First-principles data

a Si dangling bond (backed by three N) with P in place of the Si near the interface of Si3N4 on the polar faces of GaN (5.1 Å into the amorphous Si3N4 from interface 2, the N face, (000-1), of GaN against Si3N4) was studied in HISS (remark: one site in one model; the same calculation in HSE06 missed its lab check), where its ε(0/-1) − E_VBM, GaN equals 3.69 eV. Within LAK on r2SCAN geometries, CdTe (F-43m) at a substitutional As doping level of 4.5×10²⁰ cm⁻³ (Te-site dopant fraction x = 3.12%) (neutral dopants in a periodic supercell, lattice constants fixed at the undoped r2SCAN+rVV10 values, without SOC) (remark: not checked against measurements) is found to have a penetration of the Fermi level into the valence band of the impurity-free host with as many holes in a uniform negative background of 0.125 eV. Within PBEsol ΔSCF on r2SCAN+rVV10 geometries, a Cl atom (in Cl3W; bonded to W, and to Al of the surface; one of 3 alike) of the adsorbed product of the step WCl4* → WCl3* + Cl* (earlier: WCl5 dissociates at its bond to Cl) on bare Al(111) (coverage 0.91 per nm²) (remark: its lab check passed, but had no case like this; the product may have lower forms) is found to have a Cl 2p3/2 core-level binding energy relative to EF (calibrated against one experimental peak) of 199.03 eV. Within ωB97X-D3(BJ), gaseous VEt3(OH)⁺ (singlet, cation of: triethyl(hydroxo)vanadium) is found to have a widest C–V–O angle of 105 deg. A surface Hf atom (bonded to 3 O and 4 F, and to O of the adsorbate; 2.2 Å below the adsorbate-free surface's top heavy atom) beside intact adsorbed W(CO)6 on surface-fluorinated (-111)-oriented monoclinic HfO₂ (fluorine areal density 18.3 nm⁻²) (surface concentration Γ = 0.76 nm⁻²) was studied in HSE06 ΔSCF on r2SCAN+rVV10 geometries (remark: its lab check passed, but had no case like this; the surface is metastable, as it has a lower form; a bond of the surface opens; less sure, as electrons probably drifted into a level that the hole pulls down; less sure for a transition metal in a compound), where its Hf 4f7/2 binding energy shift relative to the substrate peak equals 1.00 eV. polar o-HfO₂ with 6.25% of the cations replaced by Mg and 3.12% of the O sites left vacant as compensation (in-plane cell vectors of the polar phase's (111) plane scaled by 0% biaxial strain, own orientation of lowest energy, one special quasi-random Hf₃₀Mg₂O₆₂ cell) was studied in GGA-PBEsol (remark: not checked against measurements), where its energy relative to the polar orthorhombic Pca2_1 film equals 0.0 meV per formula unit. An In atom (bonded to 4 O; 3.61 Å from the defect) at an O vacancy with one H 2.1 Å away (charge -1; as H on metal; the missing O was bonded to 3 In and 1 Zn; the metals nearest to the vacant site are Zn at 1.7 Å, In at 1.7 Å, In at 2.1 Å, In at 2.6 Å and Zn at 3.6 Å) in amorphous mixed oxide of indium, gallium and zinc in the atomic proportions 2:1:2 was studied in HSE06 on r2SCAN geometries (remark: such values missed their lab check, which had only other elements; a learned potential made the glass; it may ionize in a larger cell; metals trap two of the electrons, and in HSE06 such forms are almost never as stable as charge +1), where its nuclear quadrupole interaction constant C_Q(¹¹⁵In) equals -298 MHz. Within HSE, V_O near the a-HfO₂/a-Al₂O₃ interface (0.1 Å deep in a-Al₂O₃ from interface 1, bonded to 1 Al and 2 Hf, for EF at the valence band edge of a-HfO₂ and O₂ molecules as the reservoir) (remark: one site in one model; not checked against measurements) is found to have a formation energy, charge state 0 of 6.68 eV, a formation energy, charge state -1 of 11.57 eV and a formation energy, charge state -2 of 17.10 eV. Dissolved K in W (space group Pm-3n) was studied in r²SCAN (remark: this method missed its lab check on differences between solutes), where its activation energy for vacancy-mediated diffusion at equilibrium, referenced to the most stable site equals 5.45 eV. Cu on Zn's site next to Na on Zn's site in wurtzite ZnO (space group P63mc) (in its lowest form at each charge) was studied in DD-r2SCAN (remark: not checked against measurements), where its trace of the relaxation volume tensor for q = -1, EF at the VBM equals 4.2 Å^3, its relaxation volume at charge -1, Fermi level at the bottom of the conduction band equals 1.7 Å^3, its biaxial strain coefficient of the formation energy ((001) plane, tensile strain positive) in charge state -1, Fermi energy at the valence-band maximum equals -49 meV/%, its dE_f/dε for uniaxial stress ∥ [100] (ε > 0 in tension, q = -1, EF = E_VBM, min. over orientations) equals -20 meV/% and its upper limit over orientations of the formation energy vs. tensile strain slope, uniaxial stress along [100], charge -1, Fermi energy at the valence band edge equals -10 meV/%. Within r2SCAN on r2SCAN+rVV10 geometries, a free-standing (010) film of 6 cation layers cut from polar orthorhombic (Pca21) ZrO2 (polar axis c, with 2 × (O added as a peroxide) on each face per 27 Å² cell) (remark: not checked against measurements; the bare film is only metastable) is found to have a surface peroxide formation energy E_f per extra O atom (bare slab reference, O₂ reservoir, negative if favorable) of 0.168 eV. Within GGA-PBEsol, the band of the bend of OH bonded to two Al (the highest in wavenumber of 3 such; one mode per cell) at the reacting site after the step O-SiMe3* + Al2Me6 → O-Al2Me5* + SiMe4 (earlier: SiMe3(NMe2) binds at O-H and loses NMe2 as HNMe2) on surface-hydroxylated α-Al₂O₃(0001) with bridge-bonded OH at an areal density of 15.3 nm⁻² (cell covering 1.4 square nanometres) (remark: not checked against measurements; the product may have lower forms; rough, from few k-points) is found to have an IR intensity per cell summed over both in-plane directions of 29 km/mol. Cr on Zn's site in zinc-blende ZnS (space group F-43m) (net spin 3 μB at charge +1 and 4 μB at charge 0) was studied in r2SCAN + one-dimensional multiphonon theory with HSE06 coupling (remark: from an extrapolated curve; such values missed their lab check badly, and real capture can be far faster), where its hole-capture cross section of the 0 charge state at room temperature, direct multiphonon process equals 3.2e-16 cm². Within transition-state theory on rev-vdW-DF2 with r2SCAN+rVV10's prefactor, Pt single adatom on one-layer WSe₂, 3% biaxial stretch (remark: the same calculation in r2SCAN+rVV10 missed its lab check on barriers) is found to have a per-path rate constant for hopping in the lowest-barrier direction at 25 °C of 10 s⁻¹, a per-path rate constant for hopping in the lowest-barrier direction at 100 °C of 2300 s⁻¹, a per-path rate constant for hopping in the lowest-barrier direction at 250 °C of 1e+06 s⁻¹ and a per-path rate constant for hopping in the lowest-barrier direction at 400 °C of 3.1e+07 s⁻¹. Within harmonic transition-state theory on rev-vdW-DF2, the reaction Co(CH2CHCH2)(CO)2* → Co(CO)2* + CH2CHCH2* on Al/Co-terminated CoAl(110) (remark: this method missed its lab check on barriers; a ligand is bound by another atom than usual; no saddle was found on the path) is found to have a log10(k_rev/s⁻¹) at 300 °C, per site at unit coverages of 5.1. Within rev-vdW-DF2, the reaction I2* → 2 I* on Al-terminated D023-ZrAl3(110) (remark: this method missed its lab check; no saddle was found on the path) is found to have a maximum energy along the proposed reaction path, relative to the adsorbed reactant of 0.00 eV and a maximum energy along the proposed reaction path, relative to the gas-phase reactant of -1.54 eV. Within ωB97M-V//r2SCAN+rVV10, the reaction O-H* + O-In(OH)2* → (O)2In(OH)* + H2O (condensation; following O-H* + InMe3 → O-InMe2* + CH4 and then O-InMe2* + H2O → O-InMe(OH)* + CH4 and then O-InMe(OH)* + H2O → O-In(OH)2* + CH4; the grafted In is bonded to one O and one OH of the surface) on bixbyite In₂O₃(111) with a bridging hydroxyl coverage of 3.4 OH/nm² (cell cross-section 1.78 nm² parallel to the surface) (remark: not checked against measurements) is found to have a reaction energy to the separated products at the best site found of 1.44 eV. Within r²SCAN, Ti at the coincidence-site interface formed by Ru(0001) and WC-structure TaN(0001) with N termination (solute occupying an Ru site 0.4 Å from the interface plane, one per 1.01 nm², surface cells matched 16:13, rotated by 13.9°, TaN strained 2.2% and 2.2%) (remark: not checked against measurements; an idealized interface, with no sites tried inside the TaN) is found to have an E_seg vs. substitutional solute in bulk Ru (E_seg < 0: segregation favored) of -2.27 eV. An O atom (bonded to 3 Ga; 3.33 Å from the defect) at interstitial H (charge -1; as a hydroxyl; nearest metals Ga at 2.4 Å, Ga at 2.6 Å, Ga at 3.0 Å, Ga at 3.4 Å and Ga at 3.4 Å) in a-Ga₂O₃ was studied in r²SCAN (remark: not checked against measurements; a learned potential made the glass; metals trap two of the electrons; includes a lasting rearrangement of the glass; without the cell's charged background, about 0.2 eV higher per unit of positive charge; with the core hole its sign may differ), where its initial-state oxygen 1s core-electron binding energy minus its mean value in the film without defects equals -0.33 eV and its initial-state contribution to the O 1s binding energy shift, referenced to the same atom with no defect present equals 0.23 eV. an adlayer of hfac on Al/Cu-terminated θ-CuAl2(101) (1.88 nm² cell, hfac: hexafluoroacetylacetonate) was studied in rev-vdW-DF2, where its work function at an adsorbate density of 1.1 nm⁻² equals 5.22 eV, its q_Bader per adsorbate (average, 1.1 nm⁻²) equals -2.36 e, its work function at an adsorbate density of 1.6 nm⁻² equals 5.10 eV and its q_Bader per adsorbate (average, 1.6 nm⁻²) equals -1.98 e. As at the coincidence interface of Cu(111) with Ru(0001) (most stable site, one solute atom per 0.72 nm², matched at 13:12 surface cells, rotated by 16.1°, Ru strained by -2.7% and -2.7%) was studied in r²SCAN (remark: an idealized interface, with no sites tried inside the Ru), where its minimum As-Cu distance from the solute equals 2.43 Å, its minimum As-Ru distance from the solute equals 2.43 Å, its Bader charge of the As solute equals -0.28 e and its As solute Voronoi volume equals 12.6 Å^3. a Ge-centred dangling bond with Si₂Ge back-bonds near the SiO₂/Si₀.₇₅Ge₀.₂₅(001) interface with Si₀.₇₅Ge₀.₂₅ at its own relaxed lattice constant (0.9 Å into the Si0.75Ge0.25 from interface 1, total charge 0, reaction: Ge• + H2 → Ge-H + H) was studied in LC-ωPBE (remark: one path at one site in one model; an end point may not be fully relaxed; the same calculation in HSE06 missed its lab check), where its reaction energy for infinitely separated reactants and products equals 1.12 eV. Within DD-r2SCAN, Si on As's site next to a vacancy of As in zinc-blende GaAs (space group F-43m) (net spin 1 μB at charge +1 and 0 μB at charge 0) (remark: one charge is never the lowest (negative U); one vibration describes it poorly; such values missed their lab check) is found to have an effective vibrational energy ħΩ of the charge +1 state along the +1/0 configuration coordinate of 10 meV, a Huang–Rhys factor on the q = 0 potential energy surface, starting from the q = +1 structure of 54, an effective vibrational energy ħΩ of the charge 0 state along the +1/0 configuration coordinate of 11 meV and an emission linewidth at 0 K for electron capture by the +1 charge state of 0.13 eV. Within GGA-PBEsol, a 3-atom rhenium cluster supported on bare β-Si₃N₄(0001) (prior to any reaction with the substrate) (remark: the same calculation in r2SCAN+rVV10 missed its lab check; the surface is metastable, as it has a lower form) is found to have an E_upright/heaped − E_flat of 1.68 eV.